Q: What does transition-state theory on HSE06-D3(BJ)//r²SCAN+rVV10 give for the reaction OH* + aniline → NHPh* + H2O (surface group's replacement) on SiO2(101) surface (α-cristobalite) bearing 4.9 OH/nm² as single silanols (slab model with a 1.63 nm² lateral cell) (remark: not checked against measurements)?
A: The log k (base 10, s⁻¹) referenced to the adsorbed state, T = 300 °C is -3.3 and the log k (base 10, s⁻¹) referenced to the adsorbed state, T = 400 °C is -1.0.

Q: What does transition-state theory on RPBE//r²SCAN+rVV10 give for the reaction SiH2* → SiH* + H* (decomposition of an adsorbed fragment; the group's H moves to a surface Ge atom that is bonded to its site) bridging neighbouring atoms of two dimers in one row (Ge and Ge) on Si(001) 2×1 surface with the first layer replaced by Ge, without co-adsorbates (slab model with a 2.36 nm² lateral cell) (remark: r2SCAN+rVV10 missed its lab check on barriers; the reference surface relaxed to a lower form)?
A: The base-10 logarithm of the barrier-crossing rate constant in s⁻¹ at 400 °C is 4.6, the base-10 logarithm of the barrier-crossing rate constant in s⁻¹ at 600 °C is 6.6, the base-10 logarithm of the barrier-crossing rate constant in s⁻¹ at 800 °C is 7.8 and the base-10 logarithm of the barrier-crossing rate constant in s⁻¹ at 1000 °C is 8.7.